Computed values

SiHMe3 adsorbed on bare bixbyite In2O3(111), molecularly adsorbed at 0.56 per nm²; r2SCAN+rVV10 (remark: at best metastable, as a reacted form is lower in r2SCAN+rVV10); shortest H_ads–In_surf bond distance 2.31 angstrom; largest change in d(Si–H) from the free to the adsorbed molecule 0.024 angstrom; largest change in d(Si–C) from the free to the adsorbed molecule -0.015 angstrom
SiH4 adsorbed on bare In0.5Ga0.5As(110), coverage 0.69 per nm², intact; r2SCAN+rVV10 (remark: the alloy is an ordered stand-in); shortest H_ads–In_surf bond distance 2.38 angstrom; largest change in d(Si–H) from the free to the adsorbed molecule 0.022 angstrom